First-principles data

zirconium tin tungsten nitride (ZrSnW2N6) [R3, rhombohedral], element: Sn | r2SCAN+rVV10 | range of the isomer shifts of ¹¹⁹Sn's sites 0.00 mm/s | quadrupole splitting of ¹¹⁹Sn 0.56 mm/s